formula	space group	case	method	remark	V/N [Å³ per atom]
BiSb₃SeTe₅	R3m, #160	-	vdW-DF2	-	37.3
AlIr₂Sr₂Si	P4mm, #99	-1.5% (001) biaxial strain	HSE06	-	23.9
Ti₄C₂SnP	P6̄m2, #187	-	SCAN	-	13.7
AlLu₂CaO	P4/mmm, #123	-	SCAN+rVV10	-	19.6
NbW2Mo9	Immm	+1.5% biaxial strain in the (010) plane	r²SCAN	-	16.1
La₂AsTe	P4/mmm, #123	-	AM05	-	30.9
NiAgNbTa	P4mm, #99	-	PET-OMat-S (machine-learned potential)	-	16.3
Zn4OTe3	P-43m	+3% biaxial strain in the (001) plane	r²SCAN+SOC	-	24.0
FeW₃	Cmmm, #65	-	SevenNet-l3i5 (machine-learned potential)	doubtful: it relaxed to a cell whose proportions differ from the given one's by over 8%	14.5
Sr2SeS2	C2/m	-	PET-MAD-S 1.6 (machine-learned potential)	-	27.3
ordered Sn₀.₂₅Si₀.₇₅	Pmmn, #59	-	GGA-PBEsol	-	23.2
In₃Na₂Cl₅	C2/m, #12	-	PET-MAD-S 1.6 (machine-learned potential)	-	27.4
BiZn₃Sr₃As₂H₃	R3, #146	at 7.5 gigapascals	PBEsol+U	-	16.9
ZrRb₂ClI₃Br₂	Cm, #8	[001] axis strained uniaxially by +3%	vdW-DF3-opt2	-	37.2
Al₆InP₇	Imm2, #44	-	GFN1-xTB (tight binding)	-	22.2
TaZrMg₂N₄	P2/m, #10	-	r²SCAN	-	10.9